| Formula | Symmetry | Method | Remark | Mixing energy relative to CaZrN2 and SrZrN2 in the Imma structure [meV per atom] |
|---|---|---|---|---|
| ordered Sr0.25Ca0.75ZrN2 | C2/m | DFT-LDA | doubtful: it includes the strain energy of another functional's geometry | 30.73 |
| SrCaZr2N4 | Imma | r2SCAN-L | doubtful: it includes the strain energy of another functional's geometry | 64.77 |